Simulation summary

With r2SCAN+D3(BJ), we obtain for AlAgGeSe$_3$S (space group P1, No. 1) (remark: doubtful: it includes the strain energy of another functional's geometry) an alloy formation enthalpy from the I$\bar{4}$ parent compounds AgAlGeSe$_4$ and AgAlGeS$_4$ of 2.946 meV per atom.